Calculated properties

At the r²SCAN level, tetragonal AuPdTi₂ (P4/mmm) shows a Bader partial charge averaged over Ti sites of 1.26 e, a Bader partial charge averaged over Pd sites of -1.06 e and a Bader partial charge averaged over Au sites of -1.45 e.
According to r²SCAN, Nb5P3 (Pnma) has a Bader partial charge averaged over Nb sites of 0.93 e and a Bader partial charge averaged over P sites of -1.54 e.
According to r²SCAN, orthorhombic Ag₅Mg₅Ca₂ (Pmmm) has a Bader partial charge averaged over Ca sites of 1.40 e, a Bader partial charge averaged over Mg sites of 1.26 e and a Bader partial charge averaged over Ag sites of -1.81 e.
At the r²SCAN level, tetragonal AgMnLaGe₂ (I4̄m2) shows a Bader partial charge averaged over La sites of 1.52 e, a Bader partial charge averaged over Mn sites of 0.58 e, a Bader partial charge averaged over Ag sites of -0.43 e and a Bader partial charge averaged over Ge sites of -0.83 e.